DFT results

When CrPt9Au2 [P4/mmm] is calculated with HSE06 hybrid DFT, the DOS near EF (about ±0.4 eV) is 0.606 states/eV per atom, the spin polarisation in the vicinity of the Fermi level is 2.31 % and the largest atomic spin magnetic moment is 3.148 Bohr magnetons. When ordered Ba0.5Ca1.5Pt3Cu [R3m, No. 160] is calculated with r2SCAN meta-GGA, the DOS near EF (about ±0.4 eV) is 0.437 states/eV per atom. When CoTiSi [Pnma, No. 62] is calculated with LDA (VWN), the DOS near EF (about ±0.4 eV) is 0.769 states/eV per atom. When Si4CSn2Ge [P1, No. 1] (Cm ordering, 100% unlike pairs) is calculated with DFT (PBEsol), the DOS near EF (about ±0.4 eV) is 0.215 states/eV per atom.